When Al6Si5 in R-3c (under biaxial strain of -2.4% in the (0001) plane) is calculated with HSE06, the ε⊥ (normal to the (0001) plane) is 1.298 %.
When BeCd2Te3 in P3m1 (under biaxial strain of -2.4% in the (0001) plane) is calculated with r2SCAN, the ε⊥ (normal to the (0001) plane) is 1.592 %.
We ran r2SCAN on InGa2P3 in P3m1 (under biaxial strain of -0.8% in the (0001) plane) and found that its ε⊥ (normal to the (0001) plane) is 0.341 %.
When InAlPSb in R3m (under biaxial strain of -3.6% in the (0001) plane) is calculated with r2SCAN, the ε⊥ (normal to the (0001) plane) is 2.037 %.